Computed values

BaAu3Si (11-20) in No. 160, slab thickness = 10.1 Å; PET-OMAD-S (machine-learned potential) (remark: doubtful: the cells may differ in a second way, such as a distortion that only some of them made, so their differences needn't come from the stated change); surface energy: 0.77 J/m2